With PBEsol, we obtain for tetragonal TlPd<sub>5</sub>As (space group P4/mmm, #123) a density of states within about 0.4 eV of the Fermi energy of 0.223 states/eV per atom.

With PBE, we obtain for the (11-20) surface of silver subfluoride (Ag2F) (space group P-3m1) (7.4 Å film) an electron work function of 4.35 eV.